Computed values

Compound; System; Functional; Shortest N-W distance [Å]; Bader charge of the N solute [e]; Expansion normal to the boundary, relative to the clean one [Å]
N-decorated Σ17 [001](530) symmetric tilt GB of bcc-W; interstitial solute, N/A = 1.14 nm⁻²; r²SCAN; 2.03; -1.62; 0.04